Calculated properties

Formula, Symmetry, Method, Result
AuAl3As2Se2, P-4m2, DFT (r2SCAN), mean atomic volume 23.6 Å3/atom
SrCa2P2, P-3m1, AFQMC, E_coh 3.721 eV/atom